Compound, Space group, Case, Functional, "Rise of the phonon-limited resistivity with temperature at 300 K in r2SCAN, with any correction for spin-orbit coupling [% per K]"
tetragonal Al2Mo7Re4Ru, P4/mmm, spin-orbit: if heavy, "Ziman's formula (on r2SCAN's electron-phonon coupling, with PBEsol's spin-orbit correction)", 0.372
monoclinic GePt6Y2, C2/m, -, "Ziman's formula (on r2SCAN's electron-phonon coupling, with PBEsol's spin-orbit correction)", 0.349
Pt2Te3, R-3m, -, "Ziman's formula (on r2SCAN's electron-phonon coupling, with PBEsol's spin-orbit correction)", 0.348
tetragonal ReSi4Ta, P4/mmm, spin-orbit: if heavy, "Ziman's formula (on r2SCAN's electron-phonon coupling, with PBEsol's spin-orbit correction)", 0.401
tetragonal GeSbSc, P4/nmm, spin-orbit: if heavy, "Ziman's formula (on r2SCAN's electron-phonon coupling, with PBEsol's spin-orbit correction)", 0.353